Computed values

Task: estimate the AMSET without the carriers' screening of phonons (r2SCAN's bands fitted to HSE06's, with spin-orbit coupling) result for ordered SnSe0.5S0.5 (Pmc2_1, No. 26).
Answer: hole drift mobility μ computed using AMSET at a carrier density of 10¹⁹ cm⁻³ and 600 K 41 cm²/Vs